[DD-PBE0 on HSE06 geometries] beta-gallia (C2/m), defect pair of a Fe atom occupying a Ga lattice site and a Mg atom occupying a Ga lattice site, charge 0, spin 2, on the Ga site with 6 O at a mean 2.00 Å and the Ga site with 6 O at a mean 2.00 Å, about C1 symmetry, nucleus: O with 1 Fe at 1.79 Å, 1 Ga at 1.88 Å and 1 Mg at 2.13 Å, 1.79 Å from the atom with the most spin: a_iso(¹⁷O) = -7.89 MHz, anisotropic ¹⁷O hyperfine coupling constant b (A∥ = a + 2b) = 6.27 MHz, C_Q(¹⁷O) = -6.90 MHz, integrated spin magnetization in the atom's Voronoi volume = 0.044 electrons